First-principles data

r2SCAN+rVV10 gives hexafluoroacetylacetone (enol) adsorbed on hydroxylated bixbyite Y2O3(111), with 3.1 bridging OH per nm² (adsorbed without dissociation, 0.52/nm²) (remark: at best metastable, as a reacted form is lower in r2SCAN+rVV10) a shortest bond length between an C atom of the adsorbate and an Y atom of the surface of 2.78 Å, a shortest bond length between an O atom of the adsorbate and an Y atom of the surface of 2.43 Å, a shortest bond length between an F atom of the adsorbate and an Y atom of the surface of 2.54 Å and a shortest bond length between an C atom of the adsorbate and an O atom of the surface of 1.39 Å.